First-principles data

dissociation of adsorbed Co(CO)3(NO) into adsorbed Co(CO)3 and NO on the Al/Co-terminated CoAl(110) surface bearing 4.4 H atoms per nm², 0.91 nm² cell by rev-vdW-DF2 (remark: this method missed its lab check on clean surfaces' barriers; the program warned about an electronic state; the clean surface's value is doubtful) => ΔΔE_TS (covered − clean, each vs. gas phase) 0.63 eV
loss of one H atom from adsorbed Rh(CH2CHCH2)(CO)2 to the Rh(211) surface, leaving Rh(CH2CHCH)(CO)2* and H*, at a NH precoverage of 7.5 per nm², 1.07 nm² cell by rev-vdW-DF2 (remark: this method missed its lab check on clean surfaces' barriers; the layer rearranges into a higher form than its reference, and a lower one may exist; it binds differently on the clean surface) => ΔΔE_TS (covered − clean, each vs. gas phase) 2.80 eV
CH3CH2OH* → CH2CH2OH* + H* on Ru(0001) precovered with 1.3 cod nm⁻², 1.59 nm² cell, cod: 1,5-cyclooctadiene by optB88-vdW//rev-vdW-DF2 (remark: the same calculation in rev-vdW-DF2 missed its lab check on clean surfaces' barriers; it binds differently on the clean surface; the clean surface's cell may differ in width) => ΔΔE_TS (covered − clean, each vs. gas phase) 0.25 eV
the reaction N2H4* → NH2NH* + H* on Mo(321) precovered with 1.8 acac per nm², 1.67 nm² cell, acac: acetylacetonate by optB88-vdW//rev-vdW-DF2 (remark: the same calculation in rev-vdW-DF2 missed its lab check on clean surfaces' barriers; the layer has a lower arrangement that the search missed; the clean surface's cell may differ in width) => ΔΔE_TS (covered − clean, each vs. gas phase) 0.03 eV